Computed values

Q: What does DFT (r2SCAN) give for Sn₃InNi₄Ca₂ (P-4m2, #115)?
A: The states at the Fermi level is 0.59 per eV per atom.